Computed values

According to DD-r2SCAN, a pair made of lutetium substituting for hafnium and niobium substituting for hafnium (Lu_Hf–Nb_Hf) in m-hafnium dioxide (in its lowest form at each charge) (remark: not checked against measurements) has a lowest eigenvalue of the elastic dipole tensor in charge state 0 (positive for lattice expansion) of -0.6 eV, an intermediate eigenvalue of the elastic dipole tensor in charge state 0 (positive for lattice expansion) of 1.5 eV and a largest principal value of the elastic dipole tensor in charge state 0 (positive for lattice expansion) of 3.9 eV.